First-principles data

r2SCAN with HSE06 band edges gives Ga on In's site in InGaO3 in R-3 an unpaired-electron count n_unp at a net charge of +1 of 1 and an unpaired-electron count n_unp at a net charge of 0 of 0.00. HSE06 gives O vacancy in CaSi(BO3)2 in R-3 a (0/+2) CTL above the VBM of 4.29 eV, a (0/+2) CTL below the CBM of 3.56 eV, a (-1/0) CTL above the VBM of 6.55 eV, a (-1/0) CTL below the CBM of 1.30 eV, a (-2/-1) CTL above the VBM of 7.34 eV and a (-2/-1) CTL below the CBM of 0.51 eV. r²SCAN predicts that the Ca–Ga antisite pair in Ca2Ga2O5 in Ima2 (charge: 0) has a formation energy of a pair of neighbouring anti-site defects of 2.67 eV. r2SCAN+rVV10 with HSE06 band edges gives Mg(Sn) in MgSnAsP in I2_12_12_1 (in the growth that favours it most) (remark: further charges may be stable) a defect formation enthalpy with the Fermi energy at midgap of 1.64 eV. r2SCAN+rVV10 gives the K3SmAs2S8 (1 1 -1) surface in C2/c (terminated by K over half a layer of K and 3 S) a surface energy γ of 0.29 J/m2. r2SCAN+rVV10 predicts that the Zn2SnSe4 (1 0 1) surface in I-42m (terminated by Se over Zn) has a surface relaxation Δz of the outer Se atoms (relative to the slab center, outward positive) of 0.09 Å. r²SCAN predicts that the (10-12) surface of CaAl12O19 in P63/mmc (ending in half a plane of Al over AlO, from the bulk band edges) has a CBM depth below vacuum of 1.06 eV. r2SCAN+rVV10 with HSE06 band edges predicts that V(Sb) in ScSbSe3 in R3m (remark: further charges may be stable) has a (-1/0) CTL above the VBM of 0.01 eV, a (-1/0) CTL below the CBM of 1.23 eV, a (-2/-1) CTL above the VBM of 0.04 eV, a (-2/-1) CTL below the CBM of 1.20 eV, a (-3/-2) CTL above the VBM of 0.09 eV and a (-3/-2) CTL below the CBM of 1.15 eV. r2SCAN with HSE06 band edges predicts that V(O) in Cd3SiO5 in P4/nmm (site 2c at 0.25 0.25 0.89, in the growth that favours it most) (remark: further charges may be stable) has a defect formation enthalpy with the Fermi energy at midgap of -1.05 eV. r2SCAN with HSE06 band edges predicts that Li(Mg) in YMgInS4 in Imma (in the growth that favours it most) has a defect formation enthalpy with the Fermi energy at midgap of 1.11 eV. HSE06 predicts that the Nb(Zr)–N(O) center in monoclinic ZrO2 has an association energy ((N(O)–Nb(Zr))⁺³ from N(O)⁺² + Nb(Zr)⁺¹, energy released on pairing) of -0.24 eV, an association energy ((N(O)–Nb(Zr))⁰ from N(O)⁻¹ + Nb(Zr)⁺¹, energy released on pairing) of 0.60 eV, an association energy ((N(O)–Nb(Zr))⁻¹ from N(O)⁻¹ + Nb(Zr)⁰, energy released on pairing) of 0.15 eV and an association energy ((N(O)–Nb(Zr))⁻² from N(O)⁻¹ + Nb(Zr)⁻¹, energy released on pairing) of -0.21 eV. r2SCAN+U predicts that a random mixed crystal of Ca0.125Y0.875TiO3 in Pnma has a cell volume per atom of 11.6 Å³/atom. r2SCAN with HSE06 band edges predicts that Te(Pb) in PbTeO3 in P4_1 (in the growth that favours it most) has a ΔEf(q = +2) with the Fermi energy at the VBM of -2.90 eV, a ΔEf(q = +1) with the Fermi energy at the VBM of -0.38 eV, a ΔEf(q = 0) with the Fermi energy at the VBM of 2.13 eV, a ΔEf(q = -1) with the Fermi energy at the VBM of 5.06 eV and a ΔEf(q = -2) with the Fermi energy at the VBM of 7.51 eV. HSE06 gives V(Hf) in HfZrO4 in P2_1 (remark: further charges may be stable) a (-2/-1) CTL above the VBM of 1.78 eV, a (-2/-1) CTL below the CBM of 3.95 eV, a (-4/-2) CTL above the VBM of 1.96 eV and a (-4/-2) CTL below the CBM of 3.77 eV. r2SCAN+rVV10 predicts that the (112) surface of Cs2PdI2Br4 in I4/mmm (ending in Br over I) has a mean in-plane tensile surface stress of 0.1 N/m. r2SCAN with HSE06 band edges predicts that Zn(i) in Mg3ZnO4 in Pm-3m (remark: further charges may be stable) has an E_ZPL (hole capture, initial charge +1) of 3.28 eV, an E_rel (h⁺ capture at q = +1) of 1.05 eV, an average phonon energy ⟨ħω⟩ for hole trapping at a defect of charge +1 of 69 meV, a classical barrier for nonradiative hole capture in charge state +1 of 1.19 eV, an emission peak energy for radiative hole capture in charge state +1 of 2.23 eV and a 300 K emission peak width (FWHM) for capture of a VBM hole by the +1 charge state of 0.68 eV. RPA+ on HSE06's orbitals gives migration of the fluorine interstitial in MgO (q = +1) (remark: At the highest saddle the closed shell isn't the lowest electronic state; this method missed its lab check) an Em (3D) of 2.82 eV. r2SCAN with HSE06 band edges predicts that N(O) in orthorhombic perovskite PbZrO3 in Pbam (site 4f at 0 0.5 0.27) has a zero-phonon transition energy for electron capture by the q = 0 defect of 2.91 eV, a relaxation energy E_rel (electron capture, initial charge 0) of 0.85 eV, a mean phonon energy ħω for electron capture at q = 0 of 45 meV, a lower-bound estimate of the Huang–Rhys parameter S for electron trapping in charge state 0 of 19.1, a classical barrier for nonradiative electron capture in the 0 charge state of 1.24 eV and a peak photon energy emitted if electron capture by the 0 charge state is radiative of 2.06 eV. HSE06 predicts that the H(i)–Si(Ga) center in GaN has an association energy (EF at the VBM, energy released on pairing) of -0.36 eV, an association energy (EF at midgap, energy released on pairing) of -0.36 eV, an association energy (EF at the CBM, energy released on pairing) of 0.67 eV and an association energy (neutral defects, energy released on pairing) of 1.40 eV. HSE06 predicts that the (11-20) surface of 2H-CuFeO2 in P63/mmc (ending in CuFeO2 over CuFeO2, from the bulk band edges) has a CBM depth below vacuum of 3.47 eV. HSE06 predicts that the SrNiO3 (21-30) surface in P6_3mc (terminated by O over O, Sr and O, from the bulk band edges) has a CBM depth below vacuum of 3.84 eV. r²SCAN predicts that the YIrSn (0 0 1) surface in Pnma (terminated by Y over Ir) has a surface energy γ of 1.44 J/m2. r²SCAN predicts that the (001) surface of ZnAu2F8 in P21/c (ending in F over F and Au) has a surface energy γ of 0.40 J/m2. r²SCAN gives the Al(Si)–Al(Si) center in hafnon (HfSiO4) a (-2/0) CTL above the VBM of 0.28 eV. r2SCAN+U predicts that the GdMoO4 (1 1 0) surface in I4_1/amd (terminated by 2 O over GdMo, from the bulk band edges) has a CBM depth below vacuum of 4.30 eV. r2SCAN with HSE06 band edges predicts that a substitutional vanadium impurity at the magnesium site in MgGa2SiN4 in I-42m has a (+2/+3) CTL above the VBM of 0.36 eV, a (+2/+3) CTL below the CBM of 3.83 eV, a (+1/+2) CTL above the VBM of 1.46 eV, a (+1/+2) CTL below the CBM of 2.74 eV, a (0/+1) CTL above the VBM of 3.35 eV and a (0/+1) CTL below the CBM of 0.84 eV. r²SCAN predicts that the (0001) surface of GdRh3B2 in P6/mmm (ending in half a plane of Rh over GdB2) has a local magnetic moment of the topmost Gd atoms of 7.01 Bohr magnetons. DD-RSH-CAM predicts that Si(Al) in CuAu-I InAlAs2 has a (0/+1) CTL above the VBM of 1.68 eV and a (0/+1) CTL below the CBM of 0.00 eV. r²SCAN gives the AgGe2As3 (0 0 1) surface in Cc (terminated by 3 As over AgGe2) a WF of 5.37 eV. r2SCAN+rVV10 predicts that KNH2SeO3 in P2_1/c has a layer height h from lowest to highest nucleus of 8.32 Å, a bulk interlayer spacing of 7.76 Å and a shortest interlayer contact of 1.86 Å. r²SCAN predicts that neutral V(O) in Ba2IrO5 in Pnma (site 8d at 0.18 0.01 0.62, O-rich) has a formation energy before relaxation of 3.27 eV and a ΔM_tot of 0.0 Bohr magnetons. HSE06 predicts that Li(i) in anti-CdCl2-type Cs2O has a (0/+1) CTL above the VBM of 2.21 eV and a (0/+1) CTL below the CBM of 0.05 eV.